Compound, System, Method, Remark, Result
Si(100)-(2×1):F with F–Si–Si–F dimers, "surface Si atom (bonded to 3 Si, and to Cl of the adsorbate; 1.5 Å below the adsorbate-free surface's top heavy atom) beside reacted AlCl3 (split into AlCl2F (with F from the slab, on F) and Cl (on Si)), coverage 0.85 per nm²", HSE06 ΔSCF on r²SCAN+rVV10 geometries, "its lab check passed, but had no case like this; other products may be lower", "core-level Si 2p3/2 binding energy (from the vacuum level of the adsorbate-free surface, calibrated to one measured line) 106.63 eV; core-level Si 2p3/2 binding-energy shift (relative to the substrate's own line) 0.91 eV"
"SiO₂ (amorphous, dried, strained and exposed Si, free OH: 1.4/nm²)", "surface Si atom (bonded to 3 O, and to C of the adsorbate; 1.4 Å below the adsorbate-free surface's top heavy atom) beside reacted InMe3 (split into C2H6In (on O) and CH3 (on Si)), coverage 0.69 per nm²", r²SCAN ΔSCF on r²SCAN+rVV10 geometries, "its lab check passed, but had no case like this; one small patch, and a learned potential made the glass; the surface is metastable, as it has a lower form; other products may be lower", "core-level Si 2p3/2 binding energy (from the vacuum level of the adsorbate-free surface, calibrated to one measured line) 108.45 eV; core-level Si 2p3/2 binding-energy shift (relative to the substrate's own line) -0.36 eV; initial-state part of the Si 2p3/2 shift (relative to the substrate's own line) -0.27 eV; final-state (screening) part of the Si 2p3/2 shift (relative to the substrate's own line) -0.09 eV"